DFT results

| Compound | Case | Functional | Remark | Initial-state part of ΔE_B(Si 2p) w.r.t. the mean E_B of interior sites in 4H-SiC with the defect absent [eV] | Screening term in ΔE_B(Si 2p), with the mean line inside the defect-free 4H-SiC taken as zero [eV] |
|---|---|---|---|---|---|
| 4H-SiC with a nitrided SiO₂ dielectric on its polar faces | Si atom (bonded to 2 O at 1.65 to 1.69 Å, 1 N at 1.76 Å and 1 C at 1.90 Å; 1.9 Å from the defect's centre; 2.1 Å into the amorphous SiO2 from the interface at the Si face (0001) of 4H-SiC) at an O vacancy (charge +1; spin moment 1 μB; 2.0 Å into the amorphous SiO2 from the interface at the Si face (0001) of 4H-SiC) in a stack | PBEsol ΔSCF on HSE06 geometries | atoms' shifts narrowly missed their lab check; one small model of the interface; atoms move off their sites; the carrier is trapped on other atoms nearby; the frozen core made Si's shifts 12% too large in test molecules; includes this model's interface dipole | 1.00 | 0.62 |